DFT results

r2SCAN run on La₂Fe₂Se₅ (lanthanum iron selenide) (Cmc2₁) finished: bulk modulus B0 = 67 GPa